{"compound": "amorphous HfO2 with 6.7 OH per nm²", "system": "reaction O-H* + Hf(OiPr)4 → O-Hf(OiPr)3* + iPrOH (Hf(OiPr)4 = tetraisopropoxohafnium) at a full inhibitor layer of (dimethylamino)trimethylsilane (bound by SiMe3(NMe2) + H* → SiC3H9* + C2H7N; 2.5 per nm²), 1.19 nm² cell", "method": "r²SCAN+rVV10", "remark": "a surface atom is drawn up, over an unknown barrier; one patch of a glass that a learned potential made", "Bader charge of the reacting H atom at the transition state [e]": 0.62, "Bader charge of the reacting Hf atom at the transition state [e]": 2.68}
{"compound": "β-Si3N4(0001) slab with coverages of 6.0 nm⁻² for Si-H and 6.0 nm⁻² for NH", "system": "reaction Si-H* + MoF6 → Si-F* + MoHF5, 1.50 nm² cell", "method": "r²SCAN+rVV10", "length of the new Si-F bond in the product [Å]": 1.60}
{"compound": "bare TiN(100)", "system": "reaction Ru(tmm)(CO)3 → Ru(tmm)(CO)2* + CO* (Ru(tmm)(CO)3 = tricarbonyl(trimethylenemethane)ruthenium) at a full inhibitor layer of methanesulfonic acid (bound by MeSO3H → CH3SO3* + ½ H2; 5.6 per nm²), less one molecule per cell,, 1.78 nm² cell, gas at 10 Pa", "method": "transition-state theory on rev-vdW-DF2//r²SCAN+rVV10", "remark": "not checked against measurements; its electronic state is in doubt; the product can fall back, so it assumes a further step that takes 1 s; with estimated vibrations", "log10 of the net rate per site in s⁻¹, ignoring competing reactions (150 °C)": -17.7, "log10 of the net rate per site in s⁻¹, ignoring competing reactions (250 °C)": -16.9, "log10 of the net rate per site in s⁻¹, ignoring competing reactions (350 °C)": -16.3}
{"compound": "wurtzite-type CoO(0001) surface with a bridging OH coverage of 5.7 nm⁻² (model of the native oxide of Co)", "system": "reaction [C4H9O3P]H* + MoCl5 → [C4H9O3P]MoCl4* + HCl at a full inhibitor layer of butylphosphonic acid (bound by BuPO3H2 → PC4H10O3* + H*; 2.8 per nm²), 1.40 nm² cell, gas at 10 Pa", "method": "transition-state theory on optB88-vdW//r²SCAN+rVV10", "remark": "not checked against measurements; a chelated product may be lower; an unconfirmed saddle; its electronic state is in doubt; the separated products may be too high; this method nearly closes the oxide's gap; with estimated vibrations", "log10 of the net rate per site in s⁻¹, ignoring competing reactions (250 °C)": 4.1, "log10 of the net rate per site in s⁻¹, ignoring competing reactions (400 °C)": 4.1, "log10 of the net rate per site in s⁻¹, ignoring competing reactions (550 °C)": 4.0}
{"compound": "Ru(0001) (clean surface)", "system": "(tert-butylimido)tris(dimethylamido)tantalum adsorbed on a full inhibitor layer of butanethiol (bound by BuSH → C4H9S* + ½ H2; 5.7 per nm²), less one molecule per cell,, 1.57 nm² cell", "method": "transition-state theory on r²SCAN+rVV10", "remark": "not checked against measurements; with estimated vibrations", "log10 of the rate constant of molecular desorption in s⁻¹ (150 °C)": 11.8}
{"compound": "W(110) (clean surface)", "system": "reaction Ta(NMe2)5 → Ta(NMe2)4* + NMe2* (Ta(NMe2)5 = pentakis(dimethylamido)tantalum) at a full inhibitor layer of butanethiol (bound by BuSH → C4H9S* + ½ H2; 6.1 per nm²), 1.48 nm² cell, gas at 10 Pa", "method": "transition-state theory on optB88-vdW//r²SCAN+rVV10", "remark": "not checked against measurements; a surface atom is drawn up, over an unknown barrier; from a constrained structure, not a true saddle; its electronic state is in doubt; the final products' energy is unknown; with estimated vibrations", "log10 of the net rate per site in s⁻¹, ignoring competing reactions (150 °C)": -123.6, "log10 of the net rate per site in s⁻¹, ignoring competing reactions (250 °C)": -101.2, "log10 of the net rate per site in s⁻¹, ignoring competing reactions (350 °C)": -85.9}
{"compound": "Si0.5Ge0.5(100)-(2×1), with one H on each dimer atom", "system": "reaction Ge-H* + Ru(tmm)(CO)3 → Ge-Ru(CO)3(tmm·H)* (Ru(tmm)(CO)3 = tricarbonyl(trimethylenemethane)ruthenium), 1.22 nm² cell, gas at 10 Pa", "method": "transition-state theory on rev-vdW-DF2//r²SCAN+rVV10", "remark": "this method missed its lab check on sticking probabilities; a higher saddle may lie on the way; an unconfirmed saddle; from a constrained structure, not a true saddle; one random arrangement of the alloy", "Arrhenius activation energy of the reaction from the adsorbed state (250 °C) [eV]": 1.34, "log10 of the rate constant of the reaction from the adsorbed state in s⁻¹ (250 °C)": 0.4, "log10 of the reverse rate constant in s⁻¹ (250 °C)": -3.8, "log10 of the reaction probability per collision (250 °C)": -13.7}
{"compound": "Cu(111) (clean surface)", "system": "reaction HfCp(NMe2)3 → Hf(C5H5)(NMe2)2* + NMe2* (HfCp(NMe2)3 = (cyclopentadienyl)tris(dimethylamido)hafnium) at a full inhibitor layer of butanoic acid (bound by nPrCOOH → C4H7O2* + ½ H2; 6.1 per nm²), less one molecule per cell,, 1.48 nm² cell", "method": "r²SCAN+rVV10", "remark": "not checked against measurements; a surface atom is drawn up, over an unknown barrier", "reaction energy (from the separated reactants to the adsorbed products) [eV]": 2.79}
{"compound": "a-SiO2 with a surface OH coverage of 4.1 per nm²", "system": "dicarbonyl(methylcyclopentadienyl)(nitrosyl)molybdenum adsorbed on a full inhibitor layer of acetic acid (bound by AcOH + OH* → C2H3O2* + H2O; 3.4 per nm²), less one molecule per cell,, 1.45 nm² cell", "method": "HSE06-D3(BJ)//r²SCAN+rVV10", "remark": "not checked against measurements; one patch of a glass that a learned potential made; the slab has a lower form", "molecular adsorption energy (negative if bound) [eV]": -0.78}
{"compound": "hydroxylated wurtzite ZnO(0001) (5.6 bridging OH/nm²)", "system": "reaction Hf(NMe2)4 → Hf(NMe2)3* + NMe2* (Hf(NMe2)4 = tetrakis(dimethylamido)hafnium) at a full inhibitor layer of aniline (bound by aniline + OH* → C6H6N* + H2O; 4.9 per nm²), 1.44 nm² cell, gas at 10 Pa", "method": "transition-state theory on optB88-vdW//r²SCAN+rVV10", "remark": "not checked against measurements; from a constrained structure, not a true saddle; the polar slab has an unscreened field; with estimated vibrations", "log10 of the rate constant of the reaction from the adsorbed state in s⁻¹ (250 °C)": -71.9}
{"compound": "a-InGaZnO4 with a surface OH coverage of 6.9 per nm²", "system": "reaction HfCl4 → HfCl3* + Cl* at a full inhibitor layer of butanethiol (bound by BuSH + OH* → C4H9S* + H2O; 5.2 per nm²), 1.16 nm² cell, gas at 10 Pa", "method": "transition-state theory on HSE06-D3(BJ)//r²SCAN+rVV10", "remark": "not checked against measurements; a surface atom is drawn up, over an unknown barrier; from a constrained structure, not a true saddle; one patch of a glass that a learned potential made; the slab has a lower form; the top may be a constrained point on the way into the layer; with estimated vibrations", "log10 of the rate constant of the reaction from the adsorbed state in s⁻¹ (250 °C)": 5.0}
{"compound": "a-WO3 surface (4.1 OH nm⁻²) representing the native oxide of tungsten", "system": "reaction O-H* + Ru(tmm)(CO)3 → O-Ru(CO)3(tmm·H)* (Ru(tmm)(CO)3 = tricarbonyl(trimethylenemethane)ruthenium) at a full inhibitor layer of 3-hexyne (bound by hexyne + H* → C6H11*; 2.7 per nm²), less one molecule per cell,, 1.46 nm² cell", "method": "r²SCAN+rVV10", "remark": "not checked against measurements; one patch of a glass that a learned potential made", "transition-state energy (relative to the separated reactants) [eV]": 0.61, "activation barrier (from the adsorbed state) [eV]": 1.34, "shift of the transition-state energy by the inhibitor (inhibited less uninhibited surface, each at its best site) [eV]": 0.39, "reaction energy (from the separated reactants to the adsorbed products) [eV]": -0.18}